Formula, Symmetry, System, Functional, Result
Ge1 Ru2 Si1 Sr2, P4mm, 99Ru Mössbauer resonance, DFT (r2SCAN), isomer shift against Ru metal (Ru) -0.40 mm/s; quadrupole coupling (Ru) 0.67 mm/s; field gradient Vzz (Ru) 8.59 ×10²¹ V/m²; field gradient's asymmetry (Ru) 0.16
La2Ru2Zn3 intermetallic, C2/m, 99Ru Mössbauer resonance, DFT (r2SCAN), isomer shift against Ru metal (Ru) -0.21 mm/s; quadrupole coupling (Ru) 1.14 mm/s; field gradient Vzz (Ru) 14.7 ×10²¹ V/m²; field gradient's asymmetry (Ru) 0.90
Sc4RuPd2In, R-3m, 99Ru Mössbauer spectrum, DFT (r2SCAN), isomer shift against Ru metal (Ru) 0.07 mm/s; quadrupole coupling (Ru) 0.33 mm/s; field gradient Vzz (Ru) 4.21 ×10²¹ V/m²; field gradient's asymmetry (Ru) 0.00
zirconium nickel ruthenium antimonide Zr2NiRuSb2, I-42d, 99Ru Mössbauer resonance, DFT (r2SCAN), isomer shift against Ru metal (Ru) -0.32 mm/s; quadrupole coupling (Ru) 0.05 mm/s; field gradient Vzz (Ru) 0.59 ×10²¹ V/m²; field gradient's asymmetry (Ru) 0.00
yttrium ruthenium zinc carbide Y2Ru2Zn2C, C2/m, 99Ru Mössbauer resonance, DFT (r2SCAN), isomer shift against Ru metal (Ru) -0.06 mm/s; quadrupole coupling (Ru) -0.21 mm/s; field gradient Vzz (Ru) -2.66 ×10²¹ V/m²; field gradient's asymmetry (Ru) 0.82
Ti6RuAs2, P-62m, 99Ru Mössbauer spectrum, DFT (r2SCAN), isomer shift against Ru metal (Ru) 0.42 mm/s; quadrupole coupling (Ru) 1.06 mm/s; field gradient Vzz (Ru) 13.6 ×10²¹ V/m²; field gradient's asymmetry (Ru) 0.00
ScRuIn2 intermetallic, Cmcm, 99Ru Mössbauer resonance, DFT (r2SCAN), isomer shift against Ru metal (Ru) -0.47 mm/s; quadrupole coupling (Ru) -0.62 mm/s; field gradient Vzz (Ru) -8.00 ×10²¹ V/m²; field gradient's asymmetry (Ru) 0.19
Y4Ru2Pt, R-3m, 99Ru Mössbauer spectrum, DFT (r2SCAN), isomer shift against Ru metal (Ru) 0.15 mm/s; quadrupole coupling (Ru) -0.02 mm/s; field gradient Vzz (Ru) -0.24 ×10²¹ V/m²; field gradient's asymmetry (Ru) 0.00
Sc3ZrRu intermetallic, C2/m, 99Ru Mössbauer resonance, DFT (r2SCAN), isomer shift against Ru metal (Ru) 0.06 mm/s; quadrupole coupling (Ru) 0.42 mm/s; field gradient Vzz (Ru) 5.36 ×10²¹ V/m²; field gradient's asymmetry (Ru) 0.46
Ni6RuPt5 intermetallic, Immm, 99Ru Mössbauer resonance, DFT (r2SCAN), isomer shift against Ru metal (Ru) -0.23 mm/s; quadrupole coupling (Ru) 0.16 mm/s; field gradient Vzz (Ru) 2.00 ×10²¹ V/m²; field gradient's asymmetry (Ru) 0.04
RuZn5, Cmmm, 99Ru Mössbauer spectrum, DFT (r2SCAN), isomer shift against Ru metal (Ru) -0.64 mm/s; quadrupole coupling (Ru) -0.42 mm/s; field gradient Vzz (Ru) -5.48 ×10²¹ V/m²; field gradient's asymmetry (Ru) 0.25
SrRuO3, R-3c, 99Ru Mössbauer spectrum, DFT (r2SCAN), isomer shift against Ru metal (Ru) -0.33 mm/s; quadrupole coupling (Ru) -0.07 mm/s; field gradient Vzz (Ru) -0.88 ×10²¹ V/m²; field gradient's asymmetry (Ru) 0.00
Ba6 Mn2 Na2 O17 Ru2, P6_3/mmc, 99Ru Mössbauer resonance, DFT (r2SCAN), isomer shift against Ru metal (Ru) 0.09 mm/s; quadrupole coupling (Ru) -0.11 mm/s; field gradient Vzz (Ru) -1.48 ×10²¹ V/m²; field gradient's asymmetry (Ru) 0.02
Ru2MoGa intermetallic, Fm-3m, 99Ru Mössbauer resonance, DFT (r2SCAN), isomer shift against Ru metal (Ru) -0.35 mm/s; quadrupole coupling (Ru) 0.02 mm/s; field gradient Vzz (Ru) 0.24 ×10²¹ V/m²; field gradient's asymmetry (Ru) 0.00
copper chromium ruthenium oxide CuCrRuO6, Cc, 99Ru Mössbauer resonance, DFT (r2SCAN), isomer shift against Ru metal (Ru) 0.17 mm/s; quadrupole coupling (Ru) -0.20 mm/s; field gradient Vzz (Ru) -2.61 ×10²¹ V/m²; field gradient's asymmetry (Ru) 0.81
MgVCoRu intermetallic, F-43m, 99Ru Mössbauer resonance, DFT (r2SCAN), isomer shift against Ru metal (Ru) -0.02 mm/s; quadrupole coupling (Ru) -0.01 mm/s; field gradient Vzz (Ru) -0.172 ×10²¹ V/m²; field gradient's asymmetry (Ru) 0.00
ZrTiRu intermetallic, P4/nmm, 99Ru Mössbauer resonance, DFT (r2SCAN), isomer shift against Ru metal (Ru) 0.01 mm/s; quadrupole coupling (Ru) 0.02 mm/s; field gradient Vzz (Ru) 0.23 ×10²¹ V/m²; field gradient's asymmetry (Ru) 0.00
ScRuRhSi, F-43m, 99Ru Mössbauer spectrum, DFT (r2SCAN), isomer shift against Ru metal (Ru) -0.54 mm/s; quadrupole coupling (Ru) 0.00 mm/s
Ca2 Ge1 Ru2 Si1, P4mm, 99Ru Mössbauer resonance, DFT (r2SCAN), isomer shift against Ru metal (Ru) -0.39 mm/s; quadrupole coupling (Ru) 0.70 mm/s; field gradient Vzz (Ru) 9.08 ×10²¹ V/m²; field gradient's asymmetry (Ru) 0.16
Ta5RuPt4 intermetallic, P4/mmm, 99Ru Mössbauer resonance, DFT (r2SCAN), isomer shift against Ru metal (Ru) 0.09 mm/s; quadrupole coupling (Ru) 0.42 mm/s; field gradient Vzz (Ru) 5.45 ×10²¹ V/m²; field gradient's asymmetry (Ru) 0.00
Sc3Ru2RhGa3, P-62m, 99Ru Mössbauer spectrum, DFT (r2SCAN), isomer shift against Ru metal (Ru) -0.06 mm/s; quadrupole coupling (Ru) 0.41 mm/s; field gradient Vzz (Ru) 5.25 ×10²¹ V/m²; field gradient's asymmetry (Ru) 0.00
Ru4Ga3Sn, P4/mmm, 99Ru Mössbauer spectrum, DFT (r2SCAN), isomer shift against Ru metal (Ru) -0.65 mm/s; quadrupole coupling (Ru) -0.03 mm/s; field gradient Vzz (Ru) -0.41 ×10²¹ V/m²; field gradient's asymmetry (Ru) 0.01
Hf2RuAu, P4/mmm, 99Ru Mössbauer spectrum, DFT (r2SCAN), isomer shift against Ru metal (Ru) -0.02 mm/s; quadrupole coupling (Ru) 0.06 mm/s; field gradient Vzz (Ru) 0.73 ×10²¹ V/m²; field gradient's asymmetry (Ru) 0.00
ZrRuPtIn intermetallic, I-4m2, 99Ru Mössbauer resonance, DFT (r2SCAN), isomer shift against Ru metal (Ru) -0.50 mm/s; quadrupole coupling (Ru) 0.07 mm/s; field gradient Vzz (Ru) 0.93 ×10²¹ V/m²; field gradient's asymmetry (Ru) 0.00